First-principles data

Within DFT (r2SCAN), Zr substituting for Ti in TiTaCr4 (F-43m) (1 in 4) is found to have a cell parameter a of 6.893 angstrom, an average nearest-neighbor distance at the 16-coordinate dopant site of 2.915 angstrom and a ΔV_atom/V_atom of 1.597 %.

Pd (R-3m) was studied in DFT (r2SCAN), where its cell parameter a equals 2.749 angstrom, its c lattice constant equals 20.56 angstrom, its ρ equals 11.81 g/cm3, its average nearest-neighbor distance equals 2.749 angstrom and its minimum nearest-neighbour distance equals 2.749 angstrom. As measured, Pd (Fm-3m) has a density of 12 g/cm³ (near STP).